Crystal	Space group	Functional	Density of states within about 0.2 eV of the Fermi level [states/eV per atom]	Mean Fermi velocity [10⁵ m/s]
B2 NiAl	Pm-3m	DFT-LDA	0.393	7.599